Task: estimate the r2SCAN meta-GGA result for orthorhombic Ba2Ge3Si (Fmmm).
Answer: spectral position of the reflectivity minimum 420 nm and R at the reflectance dip 39 %

Q: What does r2SCAN meta-GGA give for MgIn4SnS8 (R3m)?
A: The spectral position of the reflectivity minimum is 390 nm and the R at the reflectance dip is 25 %.

Task: estimate the r2SCAN meta-GGA result for rhombohedral Ga2Mg2SrZn2 (R-3m).
Answer: spectral position of the reflectivity minimum 650 nm and R at the reflectance dip 49 %

Q: What does r2SCAN meta-GGA give for rhombohedral BaCuRhZn (R3m)?
A: The spectral position of the reflectivity minimum is 410 nm and the R at the reflectance dip is 44 %.

Task: estimate the r2SCAN meta-GGA result for tetragonal HfLaRh2 (P4/mmm).
Answer: spectral position of the reflectivity minimum 410 nm and R at the reflectance dip 39 %

Q: What does r2SCAN meta-GGA give for ScMg5 (Cmmm)?
A: The spectral position of the reflectivity minimum is 740 nm and the R at the reflectance dip is 64 %.

Q: What does r2SCAN meta-GGA give for tetragonal CaS4Y3 (I4/mmm)?
A: The spectral position of the reflectivity minimum is 420 nm and the R at the reflectance dip is 3 %.

Task: estimate the r2SCAN meta-GGA result for La3Mg2Pd3 (P63/mcm).
Answer: spectral position of the reflectivity minimum 430 nm and R at the reflectance dip 39 %

Task: estimate the r2SCAN meta-GGA result for tetragonal BaScSi (P4/nmm).
Answer: spectral position of the reflectivity minimum 420 nm and R at the reflectance dip 40 %

Q: What does r2SCAN meta-GGA give for trigonal CuGa6Pd2 (P-3m1)?
A: The spectral position of the reflectivity minimum is 530 nm and the R at the reflectance dip is 58 %.

Task: estimate the r2SCAN meta-GGA result for monoclinic As2PdS3Sc6 (C2/m).
Answer: spectral position of the reflectivity minimum 400 nm and R at the reflectance dip 30 %

Q: What does r2SCAN meta-GGA give for orthorhombic AlCaIr2La (Imm2)?
A: The spectral position of the reflectivity minimum is 480 nm and the R at the reflectance dip is 43 %.

Task: estimate the r2SCAN meta-GGA result for rhombohedral AgGaSc4Zn2 (R-3m).
Answer: spectral position of the reflectivity minimum 510 nm and R at the reflectance dip 46 %

Task: estimate the r2SCAN meta-GGA result for cubic Al16Hf6Pt7 (Fm-3m).
Answer: spectral position of the reflectivity minimum 570 nm and R at the reflectance dip 43 %

Q: What does r2SCAN+rVV10 give for cubic FeLa3Sb (Pm-3m)?
A: The spectral position of the reflectivity minimum is 720 nm and the R at the reflectance dip is 43 %.

Task: estimate the r2SCAN meta-GGA result for rhombohedral Al3InLa4 (R-3m).
Answer: spectral position of the reflectivity minimum 600 nm and R at the reflectance dip 55 %

Task: estimate the r2SCAN+rVV10 result for tetragonal AlAu2InSe4 (I-4).
Answer: spectral position of the reflectivity minimum 480 nm and R at the reflectance dip 22 %

Q: What does r2SCAN meta-GGA give for YCu4Au (F-43m)?
A: The spectral position of the reflectivity minimum is 670 nm and the R at the reflectance dip is 39 %.

Task: estimate the r2SCAN meta-GGA result for rhombohedral Al6PtSi4Tb2 (R-3m).
Answer: spectral position of the reflectivity minimum 460 nm and R at the reflectance dip 44 %

Task: estimate the r2SCAN meta-GGA result for BaSrPd2 (Pmc21).
Answer: spectral position of the reflectivity minimum 540 nm and R at the reflectance dip 40 %

Q: What does r2SCAN meta-GGA give for tetragonal AuHf5Ru4 (P4/mmm)?
A: The spectral position of the reflectivity minimum is 440 nm and the R at the reflectance dip is 42 %.

Q: What does r2SCAN meta-GGA give for monoclinic Al2GaSr2 (C2/m)?
A: The spectral position of the reflectivity minimum is 520 nm and the R at the reflectance dip is 43 %.

Q: What does r2SCAN meta-GGA give for orthorhombic BeGd2Ir2 (Immm)?
A: The spectral position of the reflectivity minimum is 610 nm and the R at the reflectance dip is 45 %.

Task: estimate the r2SCAN+rVV10 result for monoclinic AsTe5Y6 (C2/m).
Answer: spectral position of the reflectivity minimum 540 nm and R at the reflectance dip 16 %